Simulation summary

When Sc3CoAl4 (Im-3m) is calculated with DFT (r2SCAN) (remark: doubtful: the cell and its end members may not have kept one structure), the ΔE_mix vs. Pm-3m ScAl and Pm-3m CoAl is 247.7 meV per atom.